With PET-OMAD-S+D3(BJ) (machine-learned potential), we obtain for InGaSb2 (P3m1) a volume of 30.4 Å³/atom.
With HSE06, we obtain for a sheet of Sn2Ge2P2IBr (remark: doubtful) an ionization energy of 5.46 eV.